DFT-PBEsol predicts that ordered Cd0.5Mg0.5Se (#26) has an atomic volume of 27.2 Å3/atom.
SevenNet-0 (machine-learned potential) predicts that MoW2Re (Ama2) has an atomic volume of 16.0 Å3/atom.